Al2 O5 Sn1 (Cmcm, no. 63) / DFT-r2SCAN / average Bader charge of Al: 2.59 e / average Bader charge of Sn: 2.60 e / average Bader charge of O: -1.56 e